DFT results

- CuAl2-type FeGe2, +2.4% biaxial strain in the (110) plane: r2SCAN meta-GGA minimum optical phonon frequency ω_min at the Γ point (imaginary modes negative) 116.3 1/cm
- L12 TaRh3 [Pm-3m], -1.2% uniaxial strain along [110]: HSE06 hybrid DFT minimum optical phonon frequency ω_min at the Γ point (imaginary modes negative) 126.2 1/cm
- TiO [P-62m]: PET-OMat-S (machine-learned potential) minimum optical phonon frequency ω_min at the Γ point (imaginary modes negative) 276.9 1/cm
- SrCuNiP2 [I-4m2]: GGA-PBEsol minimum optical phonon frequency ω_min at the Γ point (imaginary modes negative) 97.48 1/cm, basal-plane resistivity due to electron-phonon scattering at 300 K 18.12 μΩ-cm, ρ_c (phonon-limited, 300 K) 16.81 μΩ-cm, electron-phonon coupling parameter 0.250, electronic MFP λ_e (T = 300 K) 10.69 nm
- geikielite (MgTiO3) [R-3], -3.6% uniaxial strain along [1-100]: GGA-PBEsol minimum optical phonon frequency ω_min at the Γ point (imaginary modes negative) 220.0 1/cm, mean high-frequency relative permittivity 4.744, n_∞ (orientational average) 2.178; vs experimental value: unstrained MgTiO3 (geikielite (hexagonal), R-3): refractive index 2.19 (mean index)
- V2Ir3Ga [P4/mmm]: vdW-DF2 minimum optical phonon frequency ω_min at the Γ point (imaginary modes negative) 45.28 1/cm
- Mg6TiO8 [Fm-3m], -0.75% uniaxial strain along [001]: HSE06 hybrid DFT minimum optical phonon frequency ω_min at the Γ point (imaginary modes negative) 191.2 1/cm
- NaLuO2 [P63/mmc], +2% uniaxial strain along [1-100], other dimensions held: r2SCAN meta-GGA minimum optical phonon frequency ω_min at the Γ point (imaginary modes negative) 29.06 1/cm, mean high-frequency relative permittivity 3.414, n_∞ (orientational average) 1.848
- In5AlAs2Sb4 [P3m1]: GGA-PBEsol minimum optical phonon frequency ω_min at the Γ point (imaginary modes negative) 23.93 1/cm
- Y3LiCu2 [P4/mmm]: PET-MAD-S 1.6 (machine-learned potential) minimum optical phonon frequency ω_min at the Γ point (imaginary modes negative) 63.05 1/cm
- RuIrCu [P4/nmm]: GGA-PBEsol minimum optical phonon frequency ω_min at the Γ point (imaginary modes negative) 81.43 1/cm, basal-plane resistivity due to electron-phonon scattering at 300 K 12.19 μΩ-cm, ρ_c (phonon-limited, 300 K) 22.15 μΩ-cm, electron-phonon coupling parameter 0.502, electronic MFP λ_e (T = 300 K) 5.907 nm
- InGa3P3As [Amm2], -1% uniaxial strain along [001]: r2SCAN meta-GGA minimum optical phonon frequency ω_min at the Γ point (imaginary modes negative) 62.03 1/cm
- NiIn2 [P4/mmm]: GGA-PBEsol minimum optical phonon frequency ω_min at the Γ point (imaginary modes negative) 77.18 1/cm
- YAlC [Cmcm]: HSE06 hybrid DFT minimum optical phonon frequency ω_min at the Γ point (imaginary modes negative) 161.6 1/cm
- MgRhCuSn [F-43m]: BEEF-vdW minimum optical phonon frequency ω_min at the Γ point (imaginary modes negative) 99.81 1/cm
- Ca3FeCu2O6 [C2/m]: GGA-PBEsol minimum optical phonon frequency ω_min at the Γ point (imaginary modes negative) 104.4 1/cm